Simulation summary

According to DFT (PBEsol), tetragonal Cs2NiO2 (I4/mmm) (ε_biax = -0.8% in the (001) plane) has a net magnetic moment μ of 0.4 μ_B/atom. At the DFT (PBEsol) level, orthorhombic CoMnTe2 (Pmma) (ε_biax = -2% in the (001) plane) shows a net magnetic moment μ of 0.5 μ_B/atom.